Calculated properties

hexagonal RbCd(CO3)F (#187) by r²SCAN → C11 108 GPa, C12 48.7 GPa, C13 45.0 GPa, C33 109 GPa, C44 18.3 GPa
triclinic C24H38N4NiO4P2S4 (#2) by r²SCAN+rVV10 → C11 11.4 GPa, C12 8.0 GPa, C13 10.6 GPa, C22 19.2 GPa, C23 15.2 GPa, C33 30.3 GPa
orthorhombic Sc6Ni2Ru (#71) by r²SCAN → volume 19 A^3/atom
triclinic NiSnF4 (#2), 119Sn Mössbauer spectrum by r²SCAN → Sn Mössbauer isomer shift with respect to CaSnO3 or SnO2 3.84 mm/s, Sn quadrupole splitting 1.54 mm/s, principal EFG component Vzz at the Sn site -18.4 ×10²¹ V/m², η of the EFG at Sn 0.28
orthorhombic LaY3In4 (#51) by r²SCAN → La 5d PDOS at EF (states/eV/La atom) 0.73, La 4f PDOS at EF (states/eV/La atom) 0.080, Y 4d PDOS at EF (states/eV/Y atom) 0.66, In 5s PDOS at EF (states/eV/In atom) 0.046, In 5p PDOS at EF (states/eV/In atom) 0.19
La2PtAl6Si4 (R-3m) by r²SCAN → Re εr at 633 nm wavelength 5.3, imaginary part of the relative permittivity at 633 nm 22
rhombohedral Sc6AsO12 (#148) by r²SCAN → principal EFG component Vzz at the Sc site -4.41 ×10²¹ V/m², η of the EFG at Sc 0.35, absolute value of the nuclear quadrupole coupling constant of scandium 23.5 MHz, highest pure quadrupole resonance frequency of scandium 4.96 MHz, principal EFG component Vzz at the As site 1.60 ×10²¹ V/m², η of the EFG at As 0.00
monoclinic La3Co2Al3 (#12) by r²SCAN → heat of formation -0.3 eV/atom
tetragonal MgW2Ir3 (#123) by r²SCAN → C11 546 GPa, C12 93.8 GPa, C13 166 GPa, C33 324 GPa, C44 176 GPa, C66 101 GPa
monoclinic Y4CuTe2Se (#10) by r²SCAN+rVV10 → minimum yttrium–copper bond distance d_min 2.81 Å, minimum yttrium–selenium bond distance d_min 2.89 Å, minimum yttrium–tellurium bond distance d_min 3.06 Å
hexagonal HfZrGe (#189) by r²SCAN → density of states at the Fermi level with spin-orbit coupling 0.43 per eV per atom
monoclinic MnSiB (#11) by HSE → computed Eg 0.0 eV
cubic LuRhF6 (#225) by r²SCAN → average partial charge on lutetium by Bader partitioning 2.40 e, average partial charge on rhodium by Bader partitioning 1.78 e, average partial charge on fluorine by Bader partitioning -0.70 e
Pt2Au2Zn3 (C2/m) by r²SCAN → average partial charge on platinum by Bader partitioning -0.57 e, average partial charge on gold by Bader partitioning -0.41 e, average partial charge on zinc by Bader partitioning 0.66 e
tetragonal BaAu2AlGe (#129) by r²SCAN → computed Eg (with SOC) 0.00 eV
orthorhombic MgRh6In5 (#65) by r²SCAN → mean interband ε″ (800–2500 nm) 22